DFT results

[ωB97M(2)//PBE0-D3(BJ)] the gas-phase reaction CH3CHCHN(CH3)CH3 → CH3CHCHNCH3 + CH3: enthalpy of reaction at 298 K = 282.2 kJ mol⁻¹